Computed values

Compound, Symmetry, Method, Result
trigonal Ca₉N₂Sn₃, "P3̄m1, no. 164", r²SCAN, states at the Fermi level per eV per atom of its element (Ca 3d) 0.26; states at the Fermi level per eV per atom of its element (Sn 5s) 0.005; states at the Fermi level per eV per atom of its element (Sn 5p) 1.26; states at the Fermi level per eV per atom of its element (N 2p) 0.059
monoclinic MnS₁₂Ti₆, "C2/m, no. 12", r²SCAN, states at the Fermi level per eV per atom of its element (Mn 3d) 0.23; states at the Fermi level per eV per atom of its element (Ti 3d) 0.93; states at the Fermi level per eV per atom of its element (S 3p) 0.085
orthorhombic Cu₂Ge₃La₃, "Cmcm, no. 63", r²SCAN, states at the Fermi level per eV per atom of its element (La 5d) 1.42; states at the Fermi level per eV per atom of its element (La 4f) 0.089; states at the Fermi level per eV per atom of its element (Cu 3d) 0.11; states at the Fermi level per eV per atom of its element (Ge 4s) 0.019; states at the Fermi level per eV per atom of its element (Ge 4p) 0.24
Ta4Rh5Zn, P4/mmm, r²SCAN, states at the Fermi level per eV per atom of its element (Ta 5d) 1.02; states at the Fermi level per eV per atom of its element (Rh 4d) 0.44; states at the Fermi level per eV per atom of its element (Zn 3d) 0.014
monoclinic Ag₂Mg₈Pt, "C2/m, no. 12", r²SCAN, states at the Fermi level per eV per atom of its element (Pt 5d) 0.16; states at the Fermi level per eV per atom of its element (Ag 4d) 0.021
cubic BiCSc₃, "Pm3̄m, no. 221", r²SCAN, states at the Fermi level per eV per atom of its element (Sc 3d) 0.91; states at the Fermi level per eV per atom of its element (C 2p) 0.084; states at the Fermi level per eV per atom of its element (Bi 6s) 0.027; states at the Fermi level per eV per atom of its element (Bi 6p) 0.075
hexagonal Al₃AuNiPtZr₃, "P6̄, no. 174", r²SCAN, states at the Fermi level per eV per atom of its element (Zr 4d) 0.73; states at the Fermi level per eV per atom of its element (Ni 3d) 0.24; states at the Fermi level per eV per atom of its element (Pt 5d) 0.19; states at the Fermi level per eV per atom of its element (Au 5d) 0.096; states at the Fermi level per eV per atom of its element (Al 3p) 0.23
tetragonal La₅Mg₃, "P4/mmm, no. 123", r²SCAN, states at the Fermi level per eV per atom of its element (La 5d) 1.06; states at the Fermi level per eV per atom of its element (La 4f) 0.10
tetragonal Ir₂LaV₂, "I4/mmm, no. 139", r²SCAN, states at the Fermi level per eV per atom of its element (La 5d) 0.59; states at the Fermi level per eV per atom of its element (La 4f) 0.060; states at the Fermi level per eV per atom of its element (V 3d) 0.76; states at the Fermi level per eV per atom of its element (Ir 5d) 0.18
monoclinic Ir₃MnRh, "Cm, no. 8", r²SCAN, states at the Fermi level per eV per atom of its element (Mn 3d) 0.44; states at the Fermi level per eV per atom of its element (Rh 4d) 0.79; states at the Fermi level per eV per atom of its element (Ir 5d) 0.89
orthorhombic Al₆Hf₃V₂, "Pmmn, no. 59", r²SCAN, states at the Fermi level per eV per atom of its element (Hf 5d) 0.72; states at the Fermi level per eV per atom of its element (V 3d) 0.83; states at the Fermi level per eV per atom of its element (Al 3p) 0.17
Ca2Pt3In, R-3m, r²SCAN, states at the Fermi level per eV per atom of its element (Ca 3d) 0.26; states at the Fermi level per eV per atom of its element (Pt 5d) 0.25; states at the Fermi level per eV per atom of its element (In 5s) 0.054; states at the Fermi level per eV per atom of its element (In 5p) 0.48
hexagonal IrLa₃Ni₂Zn₃, "P6̄2m, no. 189", r²SCAN, states at the Fermi level per eV per atom of its element (La 5d) 0.82; states at the Fermi level per eV per atom of its element (La 4f) 0.11; states at the Fermi level per eV per atom of its element (Ni 3d) 0.28; states at the Fermi level per eV per atom of its element (Ir 5d) 0.40; states at the Fermi level per eV per atom of its element (Zn 3d) 0.009
tetragonal Fe₂GeMn₂SiV₂, "P4̄m2, no. 115", r²SCAN, states at the Fermi level per eV per atom of its element (V 3d) 0.093; states at the Fermi level per eV per atom of its element (Mn 3d) 0.071; states at the Fermi level per eV per atom of its element (Fe 3d) 0.071; states at the Fermi level per eV per atom of its element (Ge 4s) 0.00; states at the Fermi level per eV per atom of its element (Ge 4p) 0.002; states at the Fermi level per eV per atom of its element (Si 3p) 0.003
rhombohedral BBiHf₂, "R3̄m, no. 166", r²SCAN, states at the Fermi level per eV per atom of its element (Hf 5d) 0.67; states at the Fermi level per eV per atom of its element (B 2p) 0.18; states at the Fermi level per eV per atom of its element (Bi 6s) 0.028; states at the Fermi level per eV per atom of its element (Bi 6p) 0.63
tetragonal Ga₂Hf₂Ta, "P4/mbm, no. 127", r²SCAN, states at the Fermi level per eV per atom of its element (Hf 5d) 0.71; states at the Fermi level per eV per atom of its element (Ta 5d) 1.32; states at the Fermi level per eV per atom of its element (Ga 4s) 0.005; states at the Fermi level per eV per atom of its element (Ga 4p) 0.13
tetragonal CaLaMg, "P4/nmm, no. 129", r²SCAN, states at the Fermi level per eV per atom of its element (Ca 3d) 0.61; states at the Fermi level per eV per atom of its element (La 5d) 1.05; states at the Fermi level per eV per atom of its element (La 4f) 0.12
tetragonal AuSn₂, "I4/mcm, no. 140", r²SCAN, states at the Fermi level per eV per atom of its element (Au 5d) 0.081; states at the Fermi level per eV per atom of its element (Sn 5s) 0.076; states at the Fermi level per eV per atom of its element (Sn 5p) 0.34
Ba8SrAu6, R-3, r2SCAN+rVV10, states at the Fermi level per eV per atom of its element (Ba 5d) 0.62; states at the Fermi level per eV per atom of its element (Sr 4d) 0.31; states at the Fermi level per eV per atom of its element (Au 5d) 0.019
monoclinic Au₈Ba₃Bi₃, "C2/m, no. 12", r2SCAN+rVV10, states at the Fermi level per eV per atom of its element (Ba 5d) 0.34; states at the Fermi level per eV per atom of its element (Au 5d) 0.089; states at the Fermi level per eV per atom of its element (Bi 6s) 0.019; states at the Fermi level per eV per atom of its element (Bi 6p) 0.60
VIr2Zn, P4/mmm, r²SCAN, states at the Fermi level per eV per atom of its element (V 3d) 0.93; states at the Fermi level per eV per atom of its element (Ir 5d) 0.45; states at the Fermi level per eV per atom of its element (Zn 3d) 0.014
monoclinic Se₆Sn₃Te, "P2₁/m, no. 11", r2SCAN+rVV10, states at the Fermi level per eV per atom of its element (Sn 5s) 0.007; states at the Fermi level per eV per atom of its element (Sn 5p) 0.002; states at the Fermi level per eV per atom of its element (Te 5s) 0.001; states at the Fermi level per eV per atom of its element (Te 5p) 0.005; states at the Fermi level per eV per atom of its element (Se 4p) 0.009
monoclinic As₂SeTe₃Y₆, "C2/m, no. 12", r2SCAN+rVV10, states at the Fermi level per eV per atom of its element (Y 4d) 0.59; states at the Fermi level per eV per atom of its element (As 4s) 0.005; states at the Fermi level per eV per atom of its element (As 4p) 0.062; states at the Fermi level per eV per atom of its element (Te 5s) 0.005; states at the Fermi level per eV per atom of its element (Te 5p) 0.076; states at the Fermi level per eV per atom of its element (Se 4p) 0.040
KBaHg4, Imm2, r²SCAN, states at the Fermi level per eV per atom of its element (Ba 5d) 1.35; states at the Fermi level per eV per atom of its element (Hg 5d) 0.008